Calculated properties

4H-silicon carbide, -0.75% biaxial strain in the (0001) plane by r2SCAN => strain energy per atom 2.363 meV per atom, average in-plane stress (σxx + σyy)/2 (tensile > 0) -4.813 GPa
SiO2 (space group C2221), -4.5% biaxial strain in the (100) plane by Vashishta (force field) => strain energy per atom 13.75 meV per atom, average in-plane stress (σxx + σyy)/2 (tensile > 0) -3.645 GPa
ordered W₀.₅Mo₀.₅Te₂ (space group P2₁/m), +2.4% uniaxial strain along [100] by PBE+D3(BJ) => strain energy per atom 5.801 meV per atom, uniaxial normal stress (compression negative) 3.077 GPa
15R-zinc sulfide (space group R3m), +4.5% shear strain between [11-20] and [1-100] by PET-OMat-S+D3(BJ) (machine-learned potential) => strain energy per atom 3.975 meV per atom, shear stress σs 1.469 GPa
In₃YN₄ (space group Cmmm), +1.5% biaxial strain in the (100) plane by MACE-MPA-0 (machine-learned potential) => strain energy per atom 5.804 meV per atom, average in-plane stress (σxx + σyy)/2 (tensile > 0) 4.538 GPa
cubic barium zirconate, -3% biaxial strain in the (001) plane by rigid-ion Morse (force field) => strain energy per atom 39.75 meV per atom, average in-plane stress (σxx + σyy)/2 (tensile > 0) -15.54 GPa
ordered BiTe₀.₅Se₀.₅ (space group P3m1), -1.5% uniaxial strain along [1-100] by PBE+D3(BJ) => strain energy per atom 1.095 meV per atom, uniaxial normal stress (compression negative) -0.751 GPa
NbTa₅N₆ (space group Cm), +3% uniaxial strain along [100], other dimensions held by r2SCAN => strain energy per atom 16.83 meV per atom, uniaxial normal stress (compression negative) 15.34 GPa